First-principles data

When a (110)-oriented surface of chalcopyrite MgSiAs2 [I-42d, tetragonal] is calculated with RPBE (remark: on (110), N next to Si, H to As), the RPBE activation energy for NH3 dissociation from the gas phase is 0.21 eV, the dissociation barrier of adsorbed NH3 (RPBE) is 1.16 eV, the transition-state energy ETS for dissociative adsorption of NH3 with the RPBE functional is 0.209 eV and the RPBE energy of NH3 fragments coadsorbed on neighboring sites is -0.74 eV.